First-principles data

Q: What does DFT-r2SCAN give for the Cl–Ta complex (Cl_S–Ta_W) in tungstenite (tungsten(IV) sulfide) [P6₃/mmc] (polytype 2H, measured unit-cell dimensions, charge q = 0) (remark: such values missed their lab check, which had only other elements)?
A: The defect-induced change in the 2p binding energy of one sulfur atom 2.5 Å from the center of the defect (initial-state model, relative to the perfect crystal) is -0.21 eV, the mean initial-state S 2p binding energy shift of 2 atoms at 2.6 Å from the defect centre, relative to the pristine crystal is -0.29 eV, the mean initial-state W 4f binding energy shift of 2 atoms at 2.6 Å from the defect centre, relative to the pristine crystal is 0.17 eV, the sulfur 2p initial-state chemical shift in binding energy, referenced to the perfect lattice and averaged over the 2 atoms in the lower-valued of 2 distinct sets lying 3.4 Å from the centre of the defect is -0.28 eV, the initial-state S 2p core-level binding energy shift relative to the pristine crystal for an atom 3.4 Å from the defect center (higher value of 2 inequivalent site types at that distance) is 0.04 eV and the mean initial-state W 4f binding energy shift of 2 atoms at 3.4 Å from the defect centre, relative to the pristine crystal is -0.08 eV.